Calculated properties

Formula & Symmetry & Theory & EFG tensor eigenvalue V$_{zz}$ for Co [×10²¹ V/m²] & Quadrupole asymmetry parameter for cobalt & Co quadrupolar coupling magnitude [MHz] & Position of the highest-frequency peak in the cobalt NQR spectrum [MHz] \\
\hline
CoNi$_2$ & C2/c, monoclinic & DFT-r2SCAN & 2.77 & 0.01 & 28.1 & 6.03 \\